Calculated properties

Within optB88-vdW, Hf2Ti2AuZn [Cm] (remark: doubtful: it includes the strain energy of another functional's geometry) is found to have an enthalpy of mixing ΔH_mix from the C2/m end members Hf4AuZn and Ti4AuZn of 12.87 meV per atom.